Simulation summary

Within HSE06-D3(BJ)//r²SCAN+rVV10, an inhibitor layer of pyrrole (bound by pyrrole + OH* → C4H4N* + H2O) on amorphous SiO2 with 4.1 OH per nm² (1.45 nm² cell) (remark: r2SCAN+rVV10 missed its lab check on layers' densities and losses; one patch of a glass that a learned potential made; the slab has a lower form; this layer may not form) is found to have a reaction energy per added molecule (from 0 to 0.7 per nm²) of 0.24 eV, a reaction energy per added molecule (from 0.7 to 1.4 per nm²) of 0.33 eV and a reaction energy per added molecule (from 1.4 to 2.1 per nm²) of 0.52 eV.

A tellurium-on-oxygen substitution (Te_O) in monoclinic HfO₂ (O site surrounded by 4 Hf atoms averaging 2.20 Å away, m_tot(q = +4) = 0 μB, m_tot(q = +3) = 1 μB) was studied in HISS (remark: it has rearranged away from the named sites; one charge is never the lowest (negative U); an unsure charge correction; such values missed their lab check), where its vertical emission energy if radiative (electron capture at charge +4) equals 1.51 eV and its vertical photoionization energy (electron release from charge +3) equals 4.78 eV.

Within HSE06 on r²SCAN geometries, an In atom (bonded to 6 O; 3.60 Å from the defect) at interstitial H (charge +1; as a hydroxyl; nearest metals In at 2.5 Å, In at 2.7 Å, In at 2.7 Å, Zn at 2.7 Å and Ga at 2.7 Å) in amorphous InGaZnO₄ cooled from the melt at 3 K/ps (remark: such values missed their lab check, which had only other elements; a learned potential made the glass) is found to have a quadrupole coupling C_Q of ¹¹⁵In of 190 MHz.

Within RPBE//rev-vdW-DF2, the reaction CH3C(C)CH* → CH3C(C)C* + H* on Ru(10-15) (remark: not checked against measurements) is found to have a reaction energy (each species adsorbed separately) of 0.37 eV.

an O vacancy near the interface of amorphous Al2O3 on amorphous InGaZn4O7 (0.2 Å into the amorphous Al2O3 from interface 1, at a site bonded to 1 Al + 1 Ga + 2 Zn, Fermi level at the VBM of amorphous InGaZn4O7, against O2 molecules) was studied in DFT-r2SCAN (remark: one site in one model; not converged with the cell's size; not checked against measurements), where its formation energy (charge 0) equals 4.83 eV.